{"compound": "rhombohedral Al₃Co", "space_group": "R3̄m, no. 166", "method": "PBEsol", "magnetic moment [μ_B/atom]": 0.13}